Benchmark for LaOI (P4/nmm)

Lattice constant c
- expt.: 9.13 Å (PbFCl type)
- calculated, PBE+D3(BJ): 8.985 Å
- calculated, DFT (PBEsol): 9.197 Å
- calculated, r2SCAN+D3(BJ): 9.164 Å